* Nb3AsP2(100) surface (No. 43), film 7.1 angstroms in thickness: r2SCAN (remark: doubtful: it includes the strain energy of another functional's geometry) surface energy σ 2.14 J m-2
* VCr5(010) surface (No. 65), film 18.0 angstroms in thickness: r²SCAN+rVV10 surface energy σ 3.89 J m-2